Simulation summary

Compound  Symmetry  System  Functional  Remark  top zone-centre optical mode [cm^-1]
In3RhGa2  Immm  -  PBEsol  without LO-TO splitting  196
Mg2NiN2  C2/m  -  SevenNet-l3i5 (machine-learned potential)  without LO-TO splitting  667
CdWN2  P63mc  lattice parameters set to ZnWN2 values  r2SCAN  without LO-TO splitting  1003
molybdenum monoarsenide (MoAs)  P4/nmm  -  PBEsol  without LO-TO splitting  263
WIr  P4/mmm  -  PET-OMAD-S (machine-learned potential)  without LO-TO splitting  162
BeAg2GeTe3Se  P1  +1.5% (001) biaxial strain  r2SCAN  without LO-TO splitting  455
tellurium disulfide (TeS2)  R-3m  -1% (0001) biaxial strain  rVV10  without LO-TO splitting  280
MoPd3  P63/mmc  -  PET-OMat-S (machine-learned potential)  without LO-TO splitting  214
Na2CaMgAs2  P-4m2  -  N12  without LO-TO splitting  270
LaCuSb  P-6m2  -  HSE06  without LO-TO splitting  210
Pd4Au  Immm  +1.5% (010) biaxial strain  EAM (force field)  without LO-TO splitting  193
Au3Cu  Pm-3m  -1% biaxial strain in the (110) plane  EAM (force field)  without LO-TO splitting  178
GaAl2B2N5  Imm2  at p = 8 GPa  PBEsol  without LO-TO splitting  1014
TiAuCl6  P-1  -  r2SCAN+D3(BJ)  without LO-TO splitting  382
Mg3Mn2HgS6  P3m1  -  r2SCAN  not the ground state; without LO-TO splitting  398
Hf3TaAl2C2  P3m1  -  PET-MAD-S 1.6 (machine-learned potential)  without LO-TO splitting  616